r²SCAN+rVV10 run on single Mo adatom on Re(1 ML, pseudomorphic)/Ru(0001) (remark: the added element's arrangement is assumed) finished: adatom–Re bond length (shortest) at the lowest-barrier diffusion transition state = 2.37 angstrom, adatom height at the transition state of the easiest hop, relative to the clean surface's outermost atom = 1.88 angstrom, QTAIM (Bader) charge at the saddle point of the lowest-barrier hop = 0.30 e, magnitude of the adatom's Hirshfeld magnetic moment (spin only) at the easiest hop's transition state = 0.00 μB